DFT results

[LAK on r2SCAN geometries] amorphous In2O3 (a-In2O3), In atom (neighbours O at 2.09, 2.15, 2.21, 2.30 and 2.49 Å; H at 1.75 Å; nearest metal In at 3.12 Å; 1.75 Å from the defect) at interstitial H (charge -1; as H on metal; nearest metals In at 1.8 Å, In at 2.3 Å, In at 2.5 Å, In at 2.5 Å and In at 3.2 Å) (remark: such values missed their lab check, which had only other elements; a learned potential made the glass; usually not the lowest form at this charge): indium-115 quadrupolar coupling C_Q = -342 MHz, asymmetry parameter η of the electric field gradient tensor = 0.32
[RPBE + transition-state theory with a kT/h prefactor] a Si dangling bond (backed by three Si) near the interface of HfO2 on Si(001), 0.6 Å into the Si from interface 1, the upper (001) face of Si against HfO2, total charge 0, reaction: Si-H → bare Si + H in a nearby bond (remark: one path at one site in one model; the same calculation in HSE06 missed its lab check): lg(kf/s⁻¹), ZPE-corrected, at 125 °C = -13.4, lg(kf/s⁻¹), ZPE-corrected, at 400 °C = -2.4
[DFT (r2SCAN)] Ru segregated at the Σ3 (111)[1-10] symmetric tilt grain boundary in fcc Rh, solute coverage of one atom per 0.75 nm² (remark: not checked against measurements; the host has moments that may be an artifact): E(solute at its most stable site on either fracture surface) − E(solute on a substitutional site in bulk Rh) = -0.09 eV
[ωB97X-D3(BJ)] reactant complex (RC) for Si(OCH3)3(CH2CH2CH3) + B(OH)(OSiH3)2 → Si(OCH3)2(CH2CH2CH3)(OB(OSiH3)2) + CH3OH (gas phase), singlet; second reactant: a molecular model of boron's hydroxyl; surface modeled: silica: d(Si–O) for the bond broken by the reaction = 1.65 angstrom, Mayer bond order of the Si–O bond broken in the reaction = 1.07, d(H–O) for the bond broken by the reaction = 0.98 angstrom, Mayer bond order of the H–O bond broken in the reaction = 0.89, Si–O separation for the bond created by the reaction = 3.59 angstrom, Si–O Mayer BO (bond made in the reaction) = 0.00
[HSE06 ΔSCF on r2SCAN+rVV10 geometries] SiO2 (amorphous, 4.1 surface OH per nm²), O atom (in C4H11O3Si; bonded to C and Si) of the adsorbed product of the step O-Si(OEt)3* + H2O → O-Si(OH)(OEt)2* + EtOH (earlier: Si(OEt)4 binds at O-H and loses OEt as EtOH), surface concentration Γ = 0.69 nm⁻² (remark: not checked against measurements; one small patch, and a learned potential made the glass; the surface is metastable, as it has a lower form; the product may have lower forms): O 1s core-level shift relative to O bonded to C and Si in gas-phase TEOS = 0.25 eV
[DFT (r2SCAN)] diplatinum silicide (Pt2Si) (I4/mmm), complex of one Pt atom on an Si site and one Si vacancy (remark: this method missed its lab check on diffusion in compounds; a lower path may exist): migration barrier perpendicular to the c axis = 2.45 eV, activation enthalpy of diffusion perpendicular to c, ΔHf + ΔHm, at stoichiometry and 300 °C = 6.63 eV, migration barrier along c = 2.68 eV, activation energy for diffusion along c (formation + migration), stoichiometric crystal at 300 °C = 6.86 eV
[HSE06-D3(BJ)//r2SCAN+rVV10] gaseous GaFCl2 (remark: only r2SCAN+rVV10 has a lab check's verdict): E(dimer) − 2E(monomer), per dimer = -1.59 eV
[DFT (r2SCAN)] 4H-silicon carbide, rhodium interstitial, charge-state-specific ground-state geometry (remark: not checked against measurements): charge-state -1 relaxation volume, Fermi level pinned to the valence band edge = 17.4 Å3, trace of the relaxation volume tensor for q = -1, EF at the CBM = 17.0 Å3, biaxial strain coefficient of the formation energy ((001) plane, tensile strain positive) in charge state -1, Fermi energy at the valence-band maximum = -412 meV/%, strain coefficient of the formation energy for uniaxial stress along [100], tension positive, charge state q = -1, EF = VBM = -165 meV/%